TASK predicts that an N dangling bond (backed by two Si) near the interface of nitrided SiO2 on Si0.75Ge0.25(110) strained to Si (0.2 Å into the Si0.75Ge0.25 from interface 2) (remark: one site in one model; shallow levels aren't counted; the defect moves or rebonds away from this site) has a thermodynamically stable charge state for EF at the Si₀.₇₅Ge₀.₂₅ valence band maximum of 1 e and a q(EF = E_CBM), Si₀.₇₅Ge₀.₂₅ of 0.00 e.